Simulation summary

| compound | case | functional | shortest Mo–Mo bond length [angstrom] | max. Mo-Mo bond distance [angstrom] | Mo–O(ads) bond length [angstrom] |
|---|---|---|---|---|---|
| adsorbate-free Mo (110) facet | surface Mo atom (bonded to 10 Mo, and to O of the adsorbate; 0.1 Å above the adsorbate-free surface's top heavy atom; one of 2 alike) beside intact adsorbed CoCp(CO)2, coverage 0.89 per nm² | r2SCAN+rVV10 | 2.65 | 3.24 | 2.29 |